First-principles data

Formula, Case, Functional, Remark, Quadrupole coupling C_Q of ⁶⁷Zn [MHz]
amorphous Ga-Zn oxide (Ga:Zn = 1:2), "Zn atom (bonded to 4 O; 3.99 Å from the defect) at an O vacancy (charge +2; the missing O was bonded to 1 Ga and 2 Zn; nearest metals Zn at 1.9 Å, Ga at 2.2 Å, Zn at 2.6 Å, Ga at 3.2 Å and Ga at 3.9 Å)", HSE06 on r2SCAN geometries, such values missed their lab check; a learned potential made the glass; includes a lasting rearrangement of the glass, 20.6